First-principles data

clean Si(001)-(2×1), neutral C atom on Si's site, 2.36 nm² cell by r2SCAN+rVV10 (remark: this method missed its lab check) → ΔE_seg (L9 → L6), <0 favourable -0.05 eV